When Mn3O4 (I41/amd) is calculated with r2SCAN+U, the formation energy is -2.06 eV per atom. Experiment gives it a formation enthalpy of -1387.8 kJ/mol, or -2.0548 eV/atom (298 K).
When Cu2MgSiSe4 (I-42m) is calculated with r2SCAN+rVV10, the formation energy is -0.63 eV per atom.
We ran r2SCAN+rVV10 on Ti8CO4 (P-4m2) and found that its formation energy is -1.93 eV per atom.
We ran r2SCAN on the yttrium silver sulfide Y4AgS2 (Cmcm) and found that its formation energy is -1.41 eV per atom.
When the zirconium aluminum nitride Zr12Al8N3 (R32) is calculated with r2SCAN, the formation energy is -0.83 eV per atom.
When the tantalum niobium molybdenum oxide TaNb8Mo7O32 (Fmmm) is calculated with r2SCAN+U, the formation energy is -2.63 eV per atom.
When fcc ScH2 is calculated with r2SCAN, the formation energy is -0.75 eV per atom. Experimentally, it has a formation enthalpy of -208 kJ/mol, or -0.719 eV/atom.
We ran r2SCAN+rVV10 on Ce3Pd3Bi4 (I-43d) and found that its formation energy is -0.89 eV per atom.
When Na3GdI6 (C2) is calculated with r2SCAN, the formation energy is -1.54 eV per atom.
We ran r2SCAN on Ti2Se (Pnma) and found that its formation energy is -0.92 eV per atom.
We ran r2SCAN+U on Fe15Ge8O36 (P-1) and found that its formation energy is -1.75 eV per atom.
When HgAu2GeTe2Se2 (C2) is calculated with HSE06+D3, the formation energy is -0.07 eV per atom.